DFT results

Ni4ZnAl [C2/m]
functional: GGA-PBEsol
incompressibility: 189 GPa

LaRhNiP2 [P4/nmm]
functional: GGA-PBEsol
incompressibility: 161 GPa

LaCoZn [P-62m]
functional: SevenNet-l3i5 (machine-learned potential)
incompressibility: 73 GPa

CaAsP [Pm]
functional: MACE-MPA-0 (machine-learned potential)
incompressibility: 48 GPa